Within PBEsol, Pb2HfTiO6 (space group Pmm2) (+1% uniaxial strain along [010]) is found to have a lattice parameter along the a axis of 4.008 Å, a lattice constant b of 8.014 Å, a cell length c of 4.159 Å, a D_calc of 9.157 g cm⁻³, an average distance from each atom to its closest neighbor of 2.045 Å and a smallest first-neighbour distance of titanium of 1.775 Å.
Within PBEsol, a sheet of Bi2InSb3Se9 is found to have a calculated band gap of 0.66 eV.
Within PBE, LiScCu2O4 (space group P4/mmm, tetragonal) is found to have a ΔH_f of -1.60 eV/atom.
Within r²SCAN+rVV10, MgCdZn2O4 (space group P4mm) is found to have a ΔH_f of -1.46 eV/atom.